## an O vacancy near the interface of SiO2 on the polar faces of 4H-SiC, 1.7 Å into the amorphous SiO2 from interface 2, the C face, (000-1), of 4H-SiC against SiO2, at a site bonded to 2 Si
TASK results
remark: one site in one model; one charge is only metastable; the same calculation in HSE06 missed its lab check
thermodynamic transition level ε(-1/-2) relative to the 4H-SiC valence band maximum: 3.44 eV